DFT results

Al3In2P4Sb (Cm), Al_P× defect (next to 1 Al and 3 In), pure-element reservoirs, 30-atom supercell by PET-OMat-S (machine-learned potential) => E_f 2.77 eV
CdCaBaAs2(100) surface (Cmc2_1), 6.6 Å thick film by HISS => calculated Eg 1.11 eV